Calculated properties

RPBE ΔSCF on r2SCAN+rVV10 geometries run on RuAl(110) (clean surface), C atom (bonded to H and 2 C, and to Al of the surface) of intact adsorbed phenol, at a coverage of 1.00/nm² (remark: its lab check passed, but had no case like this) finished: C 1s BE (vs. E_F, one-point calibration to experiment) = 284.27 eV
PBEsol ΔSCF on r2SCAN+rVV10 geometries run on adsorbate-free Mo(110), C atom (bonded to H and 2 C, and to Mo of the surface; C-C 1.46 to 1.47 Å, C-surface Mo 2.45 Å) of intact adsorbed (benzene)(1,3-cyclohexadiene)ruthenium, at a coverage of 0.89/nm² (remark: its lab check passed, but had no case like this; partly dissociated, with a bond stretched by over 18%) finished: C 1s BE (vs. E_F, one-point calibration to experiment) = 284.55 eV
PBEsol ΔSCF on r2SCAN+rVV10 geometries run on diamond(100)-2×1, clean, symmetric-dimer model, surface C atom (bonded to 3 C, and to Hf of the adsorbate; 0.1 Å above the adsorbate-free surface's top heavy atom) beside reacted Hf(NMe2)4 (split into C8H23HfN4 (on C) and H (on C)), at a coverage of 0.99/nm² (remark: its lab check passed, but had no case like this; other products may be lower) finished: C 1s core ionization energy (relative to the vacuum level of the surface with no adsorbate, calibrated using one experimental peak) = 289.01 eV, C 1s chemical shift referenced to the substrate's own C 1s line = -2.05 eV
r2SCAN ΔSCF on r2SCAN+rVV10 geometries run on dried amorphous SiO2 surface with strained, exposed Si and a free OH density of 1.4 nm⁻², C atom (bonded to 3 H and N; one of 4 alike) of intact adsorbed Zr(NEtMe)4, at a coverage of 0.69/nm² (remark: its lab check passed, but had no case like this; one small patch, and a learned potential made the glass; the surface is metastable, as it has a lower form; at best metastable, as a reacted form is lower) finished: C 1s core ionization energy (relative to the vacuum level of the surface with no adsorbate, calibrated using one experimental peak) = 291.08 eV
r2SCAN ΔSCF on r2SCAN+rVV10 geometries run on Pt(111) with a quarter monolayer of O adsorbed at fcc hollows in a (2×2) pattern, C atom (in C5H5; bonded to H and 2 C; one of 2 alike) of the adsorbed product of the step RuCp2 → Ru(C5H5)* + C5H5*, at a coverage of 0.94/nm² (remark: its lab check passed, but had no case like this; the program warned about the relaxation's electronic state; the product may have lower forms) finished: C 1s BE (vs. E_F, one-point calibration to experiment) = 283.46 eV
RPBE ΔSCF on r2SCAN+rVV10 geometries run on adsorbate-free Ta(110), C atom (bonded to 3 H and C) of intact adsorbed EtSH, at a coverage of 0.81/nm² (remark: its lab check passed, but had no case like this; at best metastable, as a reacted form is lower; a charge-transfer final state, so the main line may lie higher) finished: C 1s BE (vs. E_F, one-point calibration to experiment) = 285.21 eV
r2SCAN ΔSCF on r2SCAN+rVV10 geometries run on hydroxylated monoclinic HfO2(-111), with 2.3 terminal OH and 2.3 bridging OH per nm², C atom (in C3H7AlO; bonded to 3 H and C; one of 2 alike) of the adsorbed product of the step O-H* + O-AlMe(OiPr)* → (O)2Al(OiPr)* + CH4 (earlier: AlMe2(OiPr) monomer binds at O-H and loses Me as CH4), coverage 0.76 per nm² (remark: its lab check passed, but had no case like this; the product may have lower forms) finished: C 1s core ionization energy (relative to the vacuum level of the surface with no adsorbate, calibrated using one experimental peak) = 289.79 eV
RPBE ΔSCF on r2SCAN+rVV10 geometries run on clean NiSi(010) (Pnma setting, b the shortest axis), C atom (bonded to 2 H, C and Zn) of intact adsorbed ZnEt2, at a coverage of 0.44/nm² (remark: its lab check passed, but had no case like this; the thin slab distorts; the surface is metastable, as it has a lower form; at best metastable, as a reacted form is lower) finished: C 1s BE (vs. E_F, one-point calibration to experiment) = 283.22 eV
PBEsol ΔSCF on r2SCAN+rVV10 geometries run on adsorbate-free Pd(111), C atom (bonded to O and 2 C, and to Pd of the surface; C-O 1.33 Å, C-C 1.47 to 1.53 Å, C-surface Pd 2.12 Å) of intact adsorbed hexafluoroacetylacetone (enol), at a coverage of 0.95/nm² (remark: its lab check passed, but had no case like this) finished: C 1s BE (vs. E_F, one-point calibration to experiment) = 285.69 eV
PBEsol ΔSCF on r2SCAN+rVV10 geometries run on hydroxylated α-Al2O3(0001) (15.3 bridging OH/nm²), C atom (in C4H10AlO3; bonded to 2 H, O and C) of the adsorbed product of the step O-AlEt2* + O3 → O-AlEt(CH2CH2-OOOH)* (earlier: AlEt3 monomer binds at O-H and loses Et as C2H6), at a coverage of 0.73/nm² (remark: its lab check passed, but had no case like this; the product may have lower forms) finished: C 1s core ionization energy (relative to the vacuum level of the surface with no adsorbate, calibrated using one experimental peak) = 290.35 eV
PBEsol ΔSCF on r2SCAN+rVV10 geometries run on OH-terminated amorphous InGaZnO4 (6.9 OH nm⁻²), C atom (in C8H20N2OTa; bonded to 2 H, N and C; one of 2 alike) of the adsorbed product of the step O-Ta(NtBu)(NEt2)2* + H2O → O-Ta(NtBu)(NEt2)(OH)* + HNEt2 (earlier: Ta(NtBu)(NEt2)3 binds at O-H and loses NEt2 as HNEt2), at a coverage of 0.86/nm² (remark: its lab check passed, but had no case like this; one small patch, and a learned potential made the glass; the surface is metastable, as it has a lower form; the product may have lower forms) finished: C 1s core ionization energy (relative to the vacuum level of the surface with no adsorbate, calibrated using one experimental peak) = 289.72 eV
PBEsol ΔSCF on r2SCAN+rVV10 geometries run on Ir(111) with a quarter monolayer of O adsorbed at fcc hollows in a (2×2) pattern, C atom (bonded to 2 H and 2 C; one of 5 alike) of intact adsorbed (1,5-cyclooctadiene)(ethylcyclopentadienyl)iridium, at a coverage of 0.98/nm² (remark: its lab check passed, but had no case like this; the hole is probably overscreened in this small cell; a charge-transfer final state, so the main line may lie higher) finished: C 1s BE (vs. E_F, one-point calibration to experiment) = 285.39 eV
PBEsol ΔSCF on r2SCAN+rVV10 geometries run on OH/H2O-terminated GaN(0001) (3:1, one adsorbate on each top Ga atom), C atom (in C5HF6O2, which has no bond to the surface; bonded to H and 2 C) of reacted hexafluoroacetylacetone (enol) (split into C5HF6O2 (with no bond to the surface) and H (on O)), at a coverage of 0.95/nm² (remark: its lab check passed, but had no case like this; the slab has an unscreened polarization field; the surface is metastable, as it has a lower form; the slab's own field lowers the top's lines by roughly 0.2 eV against the substrate's; other products may be lower) finished: C 1s core ionization energy (relative to the vacuum level of the surface with no adsorbate, calibrated using one experimental peak) = 289.47 eV
r2SCAN ΔSCF on r2SCAN+rVV10 geometries run on hydroxylated wurtzite ZnO(0001) (5.6 bridging OH/nm²), C atom (in C4H10AlO; bonded to H, O and 2 C) of the adsorbed product of the step O-H* + AlMe2(OiPr) → O-AlMe(OiPr)* + CH4, at a coverage of 0.92/nm² (remark: its lab check passed, but had no case like this; the slab has an unscreened polarization field; the slab's own field lowers the top's lines by roughly 0.2 eV against the substrate's; the product may have lower forms) finished: C 1s core ionization energy (relative to the vacuum level of the surface with no adsorbate, calibrated using one experimental peak) = 289.83 eV
RPBE ΔSCF on r2SCAN+rVV10 geometries run on adsorbate-free Co(0001), C atom (bonded to H, 2 C and Ru; C-C 1.50 to 1.54 Å, C-Ru 2.15 Å; one of 2 alike) of intact adsorbed (benzene)(1,3-cyclohexadiene)ruthenium, at a coverage of 1.19/nm² (remark: its lab check passed, but had no case like this; partly dissociated, with a bond stretched by over 18%) finished: C 1s BE (vs. E_F, one-point calibration to experiment) = 283.86 eV
r2SCAN ΔSCF on r2SCAN+rVV10 geometries run on hydroxylated anatase TiO2(001) slab with 4.7 terminally bound OH per nm² of surface, C atom (bonded to H, 2 C and Hf; one of 5 alike) of intact adsorbed HfCp(NMe2)3, at a coverage of 0.78/nm² (remark: its lab check passed, but had no case like this; the real surface's full reconstruction is left out; at best metastable, as a reacted form is lower) finished: C 1s core ionization energy (relative to the vacuum level of the surface with no adsorbate, calibrated using one experimental peak) = 290.21 eV